Simulation summary

According to r²SCAN, hexagonal Mo<sub>2</sub>Ni<sub>3</sub>Si (space group P6<sub>3</sub>/mmc) has a formation energy from the elements of -0.35 eV/atom.
According to r²SCAN, K24Ag7TiF48 (space group P-1) has a formation energy from the elements of -2.51 eV/atom.
At the HSE06+D3 level, trigonal In<sub>3</sub>Ge<sub>2</sub>Se<sub>6</sub> (space group P312) (spin-restricted) shows a formation energy from the elements of -0.35 eV/atom.
According to r2SCAN+D4, 1T-HfSe<sub>2</sub> (space group P-3m1) has a formation energy from the elements of -1.55 eV/atom.
At the HSE06 level, Ba4TiP4 (space group P-43n) shows a formation energy from the elements of -1.24 eV/atom.
At the r²SCAN level, rhombohedral Ba<sub>3</sub>Cr<sub>2</sub>O<sub>8</sub> (space group R-3m) shows a formation energy from the elements of -2.73 eV/atom.
At the r2SCANh level, monoclinic Cu<sub>8</sub>Ga<sub>7</sub>SbO<sub>16</sub> (space group Cm) (spin-restricted) shows a formation energy from the elements of -1.41 eV/atom.
According to PBEsol, monoclinic YTa<sub>3</sub>N<sub>6</sub> (space group P2<sub>1</sub>/m) has a formation energy from the elements of -1.29 eV/atom.
At the r²SCAN level, orthorhombic MnFeB<sub>3</sub> (space group Cmcm) shows a formation energy from the elements of -0.29 eV/atom.
According to PBEsol, orthorhombic ScGe (space group Cmcm) has a formation energy from the elements of -0.91 eV/atom.
According to r2SCAN+rVV10, rhombohedral Pb<sub>3</sub>Te<sub>2</sub>Br<sub>2</sub> (space group R-3m) has a formation energy from the elements of -0.70 eV/atom.
At the r²SCAN level, tetragonal PtTiO<sub>4</sub> (space group I4<sub>1</sub>md) shows a formation energy from the elements of -1.96 eV/atom.
According to r2SCANh, orthorhombic Cu<sub>16</sub>WMo<sub>7</sub>O<sub>32</sub> (space group I222) has a formation energy from the elements of -1.37 eV/atom.
According to r²SCAN, CePd5As (space group R-3, No. 148) has a formation energy from the elements of -0.66 eV/atom.
At the r2SCANh level, trigonal Ga<sub>36</sub>AsN<sub>35</sub> (space group P3m1) shows a formation energy from the elements of -0.63 eV/atom.
According to PBEsol, orthorhombic Cs<sub>2</sub>Cd<sub>3</sub>Te<sub>4</sub> (space group Ibam) has a formation energy from the elements of -0.69 eV/atom.
At the r²SCAN level, orthorhombic Sm<sub>3</sub>InS<sub>6</sub> (space group Pnnm) shows a formation energy from the elements of -2.01 eV/atom.
According to r2SCAN+D4, Bi3SbTe6 (space group R3m) has a formation energy from the elements of -0.23 eV/atom.
According to r²SCAN, VSiAs (space group P4/nmm) has a formation energy from the elements of -0.46 eV/atom.
At the r²SCAN level, orthorhombic Sc<sub>6</sub>CoRu<sub>5</sub> (space group Immm) shows a formation energy from the elements of -0.52 eV/atom.
At the HSE06 level, Zn3V2O8 (space group Cmce) shows a formation energy from the elements of -2.02 eV/atom.
At the r²SCAN level, orthorhombic CoB (space group Pnma) shows a formation energy from the elements of -0.29 eV/atom.
According to r²SCAN, ScNi3Ga2 (space group C2/m) has a formation energy from the elements of -0.53 eV/atom.
According to r2SCAN+rVV10, monoclinic GaMoO<sub>2</sub> (space group P2/c) has a formation energy from the elements of -1.50 eV/atom.